DFT results

amorphous phase of ZrO$_{2}$, reaction Zr-O + HCl → Zr-Cl + H-O of one molecule with one Zr-O bond, for one representative 2.05 Å Zr–O bond, attacked Zr coordinated by 7 O, leaving O by 3 Zr, at 98° and 140° to the breaking bond by PBE0-D3(BJ) on r²SCAN+rVV10 geometries (remark: a learned potential made the glass; the molecule falls apart with no barrier; the attacked bond doesn't fully break) -> calculated Γ-point electronic gap of the cell in the reaction's final state 5.45 eV
amorphous phase of Y$_{2}$Si$_{2}$O$_{7}$, reaction Y-O + H2O → Y-OH + H-O of one molecule with one Y-O bond, at one 2.26 Å bond picked for a low product, with the attacked Y bonded to 8 O, and the leaving O to 1 Si and 2 Y at angles of 98° and 141° to the bond by PBE0-D3(BJ) on r²SCAN+rVV10 geometries (remark: a learned potential made the glass; the attacked bond doesn't fully break; a higher saddle may lie on the way) -> calculated E$_{g}$(Γ) at the transition state 6.81 eV